Simulation summary

compound & space group & method & conduction-band effective mass [m0] \\
\hline
Sm$_{2}$H$_{4}$S & R$\bar{3}$m & r2SCAN meta-GGA & 0.51 \\
K3NpMo2O10 & P-1 & r2SCAN meta-GGA & 40.00 \\